evGW0@r²SCAN gives CdSnSe₂ (P3m1) a calculated bandgap energy of 0.92 eV.